Computed values

Calculations on Hf4RhPd intermetallic (Cmmm, no. 65) with r2SCAN yield a mean density of states in a window of roughly ±0.2 eV centred on EF of 0.588 states/eV per atom.

With HSE06, we obtain for Se substituting for N (site 3 of 3) in Mg2AlTaN4 (Pmn21) (1 in 16) a calculated maximum bandgap in the neighbourhood of the Fermi energy of 3.991 eV and a calculated gap between the highest occupied and lowest unoccupied levels of 0.000 eV.

Calculations on a neutral V(Ni) center (next to 6 Al and 6 Ni) in Ni2CuAl4 intermetallic (R3m, no. 160) (28-atom supercell, referenced to the pure elements) with HSE06 (remark: doubtful: it includes the strain energy of another functional's geometry) yield a defect formation enthalpy ΔHf of 1.72 eV.

With r2SCAN, we obtain for a Sb(Cu) center (site 1 of 2) in copper platinum fluoride CuPtF6 (P-1, no. 2) (sublattice concentration 1/6) a net magnetic moment of the simulation cell (spin only) of 4 μB and a maximum site-projected spin moment of 0.703 μB.

With TM, we obtain for a Fe(Mn) center in HfMn4Al intermetallic (F-43m, no. 216) (sublattice concentration 1/16) (remark: doubtful) a mean density of states in a window of roughly ±0.4 eV centred on EF of 0.971 states/eV per atom, a spin polarisation in the vicinity of the Fermi level of -1.38 %, a net magnetic moment of the simulation cell (spin only) of 5.348 μB and a maximum site-projected spin moment of 2.007 μB.

Calculations on the (10-10) surface plane of LaNiIn intermetallic (P-62m, no. 189) (12.8 Å thick layer) with r2SCAN yield a mean density of states in a window of roughly ±0.2 eV centred on EF of 0.806 states/eV per atom.

Calculations on a neutral V(Mg) center (site 1 of 2) in magnesium cadmium zinc oxide Mg3CdZn2O6 (C222, no. 21) (48 atoms per supercell) with r²SCANh yield a calculated maximum bandgap in the neighbourhood of the Fermi energy of 2.036 eV, a calculated gap between the highest occupied and lowest unoccupied levels of 0.399 eV, a net magnetic moment of the simulation cell (spin only) of 2 μB and a maximum site-projected spin moment of 0.548 μB.

Calculations on Ir2Ni8Zn intermetallic (C2/m, no. 12) with BEEF-vdW yield a mean density of states in a window of roughly ±0.4 eV centred on EF of 1.528 states/eV per atom.

Calculations on a Mo(Ag) center (site 1 of 2) in 4H-Ag (P6_3/mmc, no. 194) (sublattice concentration 1/36) with PBEsol (remark: doubtful: the k-mesh, or the interpolation on it, may be too coarse) yield a lattice constant a of 2.860 angstrom and a cell length c of 9.400 angstrom.

Calculations on the (010) surface plane of niobium platinum germanide NbPtGe (P2_1/m, no. 11) (7.8 Å thick layer) with PBEsol yield a mean density of states in a window of roughly ±0.2 eV centred on EF of 0.647 states/eV per atom.

With HSE12s, we obtain for the (311) surface of Mg2Si (Fm-3m) (11.4 Å film) a valence band maximum below the vacuum level of 3.78 eV.

Calculations on a neutral V(O) center in Cd1 O6 Sb2 (P-31m, no. 162) (27 atoms per supercell) with PBEsol yield an average outward breathing displacement of the defect's nearest neighbours of -0.072 angstrom and a maximum atomic displacement in the host lattice of 0.103 angstrom.

Calculations on a film with its surfaces parallel to the (0001) planes of MgGa2 intermetallic (thickness ~10 Å, Sn replacing the outermost Ga atoms) with r2SCAN yield a WF of 4.59 eV.

Calculations on a neutral H(i) center in Al2 Ga2 Mg1 O8 Zn1 (Imm2, no. 44) (28 atoms per supercell) with r2SCAN yield a net magnetic moment of the simulation cell (spin only) of 1 μB and a maximum site-projected spin moment of 0.327 μB.

Calculations on AgAl intermetallic (C2/m, no. 12) with PBEsol yield a mean density of states in a window of roughly ±0.2 eV centred on EF of 0.263 states/eV per atom.

Calculations on In1 Mn1 Mo1 O6 Sc1 (R3, no. 146) with r2SCAN yield a magnetic moment of 0.70 Bohr magnetons per atom.